Calculated properties

bare TiN(100), MoO2Cl2 adsorbed on a full inhibitor layer of butylamine (bound by BuNH2 → C4H10N* + ½ H2; 5.6 per nm²), less one molecule per cell,, 1.78 nm² cell by rev-vdW-DF2//r2SCAN+rVV10 (remark: not checked against measurements) => ΔE_ads for the molecularly adsorbed state (negative = stable) -4.22 eV
amorphous SiO2 with 4.1 OH per nm², (1,3-cyclohexadiene)(methylcyclopentadienyl)iridium adsorbed, 1.45 nm² cell by rev-vdW-DF2//r2SCAN+rVV10 (remark: not checked against measurements; one patch of a glass that a learned potential made; the slab has a lower form) => ΔE_ads for the molecularly adsorbed state (negative = stable) -1.01 eV
clean Ru(0001) surface, (cyclopentadienyl)tris(dimethylamido)hafnium adsorbed on a full inhibitor layer of benzenethiol (bound by PhSH → C6H5S* + ½ H2; 1.9 per nm²), supercell area of 1.57 nm² by rev-vdW-DF2//r2SCAN+rVV10 (remark: not checked against measurements) => ΔE_ads for the molecularly adsorbed state (negative = stable) -0.77 eV
amorphous HfO2 bearing 6.7 fluorine atoms per square nanometer, HfCl4 adsorbed, supercell area of 1.19 nm² by HSE06-D3(BJ)//r2SCAN+rVV10 (remark: not checked against measurements; includes a rearrangement of the surface; one patch of a glass that a learned potential made; the slab has a lower form) => ΔE_ads for the molecularly adsorbed state (negative = stable) -2.05 eV
clean Pt(111) surface, bis(2,4-dimethylpentadienyl)ruthenium adsorbed, supercell area of 1.07 nm² by optB88-vdW//r2SCAN+rVV10 (remark: not checked against measurements; its electronic state is in doubt; the adsorbed molecule has a nearly broken bond) => ΔE_ads for the molecularly adsorbed state (negative = stable) -2.37 eV
wurtzite CoO(0001) with 5.7 bridging OH per nm² (a model of cobalt's native oxide), carrying the product of O-H* + RuCpEt(CO)2 → O-RuEt(CO)2* + CpH, H2 adsorbed, supercell area of 1.40 nm² by rev-vdW-DF2//r2SCAN+rVV10 (remark: not checked against measurements; this method nearly closes the oxide's gap) => ΔE_ads for the molecularly adsorbed state (negative = stable) -0.06 eV
clean Cu(111) surface, tetrakis(dimethylamido)hafnium adsorbed on a full inhibitor layer of 1,3-diisopropylimidazol-2-ylidene (bound by IiPr → IiPr*; 1.3 per nm²), less one molecule per cell,, supercell area of 1.48 nm² by optB88-vdW//r2SCAN+rVV10 (remark: not checked against measurements) => ΔE_ads for the molecularly adsorbed state (negative = stable) -1.35 eV
bare W(110), isopropoxodimethylaluminium adsorbed on a full inhibitor layer of butanethiol (bound by BuSH → C4H9S* + ½ H2; 6.1 per nm²), 1.48 nm² cell by rev-vdW-DF2//r2SCAN+rVV10 (remark: not checked against measurements) => ΔE_ads for the molecularly adsorbed state (negative = stable) -0.33 eV
hydroxylated monoclinic ZrO2(-111), with 4.5 bridging OH per nm², carrying the product of Mo(PhEt)2 → Mo(PhEt)* + PhEt, H2 adsorbed, supercell area of 1.33 nm² by ωB97M-V//r2SCAN+rVV10 (remark: not checked against measurements; the precursor's own reaction is doubtful) => ΔE_ads for the molecularly adsorbed state (negative = stable) -0.21 eV
CoSi2(111) terminating in a Si-Co-Si sandwich layer, without adsorbates, tetrakis(dimethylamido)hafnium adsorbed on a full inhibitor layer of butanethiol (bound by BuSH → C4H9S* + H*; 3.6 per nm²), less one molecule per cell,, supercell area of 1.10 nm² by optB88-vdW//r2SCAN+rVV10 (remark: not checked against measurements) => ΔE_ads for the molecularly adsorbed state (negative = stable) -1.39 eV
clean (010) surface of orthorhombic NiSi (Pnma, b < a and b < c), bis(cyclopentadienyl)ruthenium adsorbed, supercell area of 1.13 nm² by r2SCAN+rVV10 (remark: not checked against measurements; the adsorbed molecule has a nearly broken bond; the slab has a lower form) => ΔE_ads for the molecularly adsorbed state (negative = stable) -2.31 eV
amorphous Al2O3 with 7.2 OH per nm², H2 adsorbed on a full inhibitor layer of butyl(dimethylamino)dimethylsilane (bound by SiMe2(nBu)(NMe2) + H* → SiC6H15* + C2H7N; 2.7 per nm²), 1.11 nm² cell by optB88-vdW//r2SCAN+rVV10 (remark: r2SCAN+rVV10 missed its lab check on layers' densities and losses; one patch of a glass that a learned potential made; the slab has a lower form) => ΔE_ads for the molecularly adsorbed state (negative = stable) -0.09 eV
clean c-TaN(100), distorted, (benzene)(1,3-cyclohexadiene)ruthenium adsorbed, supercell area of 1.54 nm² by optB88-vdW//r2SCAN+rVV10 (remark: not checked against measurements; a structure isn't fully relaxed; crowded by its periodic images; its electronic state is in doubt; the adsorbed molecule has a nearly broken bond; the ideal slab's distortion is peculiar to this cell) => ΔE_ads for the molecularly adsorbed state (negative = stable) -2.93 eV
2×1-reconstructed Si(100) with both atoms of each dimer terminated by one Cl apiece, Si3H8 adsorbed, supercell area of 1.18 nm² by rev-vdW-DF2//r2SCAN+rVV10 (remark: not checked against measurements) => ΔE_ads for the molecularly adsorbed state (negative = stable) -0.32 eV
bare Co(0001), (1,3-cyclohexadiene)(p-cymene)ruthenium adsorbed, 1.47 nm² cell by r2SCAN+rVV10 (remark: a lower, reacted state exists) => ΔE_ads for the molecularly adsorbed state (negative = stable) -1.50 eV
disordered RuO2 layer on Ru(0001), with 3.8 OH per nm² (a model of ruthenium's native oxide), MoCl5 adsorbed on a full inhibitor layer of butanethiol (bound by BuSH + OH* → C4H9S* + H2O; 3.8 per nm²), less one molecule per cell,, 1.57 nm² cell by r2SCAN+rVV10 (remark: not checked against measurements; it binds more strongly between the inhibitors; its electronic state is in doubt; one patch of a glass that a learned potential made; the adsorbed precursor is ionized, so this holds only at about one per cell; the reference layer relaxed to a lower form) => ΔE_ads for the molecularly adsorbed state (negative = stable) -1.11 eV